Calculations on CH$_{3}$C(CH$_{2}$)NCH(ads) → CH$_{2}$C(CH$_{2}$)NCH(ads) + H(ads) on NiSi(010) (Ni/Si termination, b < a < c) with RPBE//rev-vdW-DF2 (remark: not checked against measurements) yield a ΔE$_{r}$ (each adsorbed species calculated separately) of 0.25 eV.

With optB88-vdW//rev-vdW-DF2, we obtain for the reaction AlCpI* → AlI* + (Cp)* on Al/Cu-terminated θ-CuAl2(101) (remark: this method puts whole depositions too far uphill) a ΔE$_{r}$ (each adsorbed species calculated separately) of 0.07 eV.

Calculations on the reaction Hf(N(CH3)2)3(Cp)* + H* → Hf(N(CH3)2)3* + CpH* on Si-terminated HfSi(210) (axes b < c < a) with optB88-vdW//rev-vdW-DF2 (remark: this method puts whole depositions too far uphill) yield a ΔE$_{r}$ (each adsorbed species calculated separately) of -0.79 eV.

With optB88-vdW//rev-vdW-DF2, we obtain for the reaction BH3* + F* → BH2* + HF* on Pt(111) (remark: not checked against measurements) a ΔE$_{r}$ (each adsorbed species calculated separately) of -0.66 eV.

With rev-vdW-DF2, we obtain for BH$_{3}$* → BH$_{2}$* + H* on Rh(211) precovered with 10.3 B/nm² (periodic surface cell of 1.07 square nanometres) (remark: not checked against measurements) a ΔE$_{r}$ (each adsorbed species calculated separately) of -0.40 eV.

Calculations on the reaction Si2Cl6 → SiCl3* + SiCl3* (dissociative adsorption; SiCl3 = trichlorosilyl) on bare AlN(10$\bar{1}$0) facet (0.93 nm² simulation cell) with r²SCAN+rVV10 (remark: not checked against measurements) yield an energy of reaction, from isolated reactants to product of -3.31 eV.

With optB88-vdW//rev-vdW-DF2, we obtain for HI* → H* + I* on Si-terminated tetragonal WSi$_{2}$(112) with 4.8 preadsorbed Cl atoms per nm² (periodic surface cell of 1.24 square nanometres) (remark: not checked against measurements; the surface itself rearranges; the layer rearranges into a higher form than its reference, and a lower one may exist) a ΔE$_{r}$ (each adsorbed species calculated separately) of -0.95 eV.

With r²SCAN+rVV10//rev-vdW-DF2, we obtain for the reaction AlH(CH3)2* → AlH(CH3)* + CH3* on Al/Ru-terminated RuAl(110) (remark: this method puts whole depositions too far uphill; the slab's lower magnetic state isn't used) a ΔE$_{r}$ (each adsorbed species calculated separately) of -0.47 eV.